* TaCo2Al (space group Fm-3m), -1.5% uniaxial strain along [110]: WC total magnetic moment per atom 0.5 μB per atom; vs experiment: unstrained TaCo2Al (L2_1, Fm-3m): saturation moment per atom = 0.375 μB
* CdCo3O4 (space group R3m): DFT-PBEsol (remark: not the ground state) total magnetic moment per atom 1.1 μB per atom
* triclinic MoN2F4 (space group P-1), at 1 GPa: N12-SX total magnetic moment per atom 0.3 μB per atom
* hexagonal iron gallium silicide Fe3GaSi2 (space group P6/mmm), +1.6% biaxial strain in the (0001) plane, other dimensions held: HSE03 total magnetic moment per atom 0.0 μB per atom
* LaBiTiAlO6 (space group R3): TPSS total magnetic moment per atom 0.1 μB per atom
* trigonal VSi5C6 (space group P3m1): DFT-HSE06 total magnetic moment per atom 0.1 μB per atom
* MnGa2S4 (space group I-4), -3% biaxial strain in the (001) plane: MGGAC total magnetic moment per atom 0.7 μB per atom
* tetragonal intermetallic Sc2CoAg (space group P4/mmm), at 6 GPa: DFT (LDA) total magnetic moment per atom 0.1 μB per atom